First-principles data

HfMoSi (Pnma) by DFT (r2SCAN) => pressure derivative of the highest mode frequency 3.5 cm-1/GPa, Grüneisen parameter γ_i of the highest-wavenumber mode 1.64, minimum Grüneisen coefficient of vibrational modes with wavenumbers of at least 50 cm-1 1.3, K_0 196 GPa
PbFCl-type barium hydride bromide, at 600 K by r²SCAN+rVV10 => median mean free path of heat-carrying phonons 7.3 nm, median phonon group velocity (heat-carrying modes) 1.7 km s⁻¹, median lifetime of heat-carrying phonons 4.4 ps